Simulation summary

compound & system & method & remark & segregation energy relative to a substitutional site in bulk Al (negative = favorable segregation) [eV] \\
\hline
magnesium solute at the Σ11[1-10](332) symmetrical tilt grain boundary in face-centered cubic aluminum & solute swapped for an Al atom 0.6 Å from the plane of the boundary, one per 1.12 nm² of boundary area & r²SCAN & this method missed its lab check & -0.17 \\